Calculated properties

trigonal Sc6WSb2 (P31m), yttrium dopant on a scandium site (11-fold site), site fraction 1/18 | vdW-DF-cx (remark: doubtful: it includes the strain energy of another functional's geometry) | energy of substitution: -0.20 eV
tetragonal Ru3PtGeSi3 (P4mm) | DFT (PBEsol) | enthalpy of formation: -0.48 eV per atom
tetragonal TiAu8 (I4/mmm) | DFT (PBEsol) | electronic density of states near the Fermi level (within about 0.4 eV): 0.693 states/eV per atom
laitakarite (Bi4Se3), vanadium dopant on a bismuth site (3-fold site), site fraction 1/16 | HSE06+D3(BJ) (remark: doubtful: the moment doesn't fit the electron count, so bands are partly filled on this k-mesh) | calculated E_gap (HOMO-LUMO): 0.000 eV | total magnetization of the cell: 3.758 Bohr magnetons | largest single-site spin moment (m_max): 2.813 Bohr magnetons
tetragonal RhCo8S8 (I4/mmm), tin dopant on a cobalt site, site fraction 1/16 | OFR2 | electronic density of states near the Fermi level (within about 0.4 eV): 0.556 states/eV per atom
Ba4Si2Te5S3 (P1) | DFT-LDA | hole eff. mass (directional harmonic avg.): 1.097 m_0
tetragonal Co4Zn (I4/m) | HSE06 hybrid DFT | electronic density of states near the Fermi level (within about 0.2 eV): 0.395 states/eV per atom | spin polarization ratio near the Fermi energy: -45.86 % | largest single-site spin moment (m_max): 1.955 Bohr magnetons
tetragonal YNbSi (P4/nmm), scandium dopant on a niobium site, site fraction 1/8 | GAM | electronic density of states near the Fermi level (within about 0.4 eV): 0.806 states/eV per atom